Simulation summary

r2SCAN+rVV10 run on Si(111) capped by a monolayer of H, one on each topmost Si, etch step (*Si)SiF3 + F(g) → *Si• + SiF4(g) (F• breaking the last Si-Si back bond), 1.15 nm² supercell finished: ZPE correction to the reaction energy (separated reactants → separated products) = 0.06 eV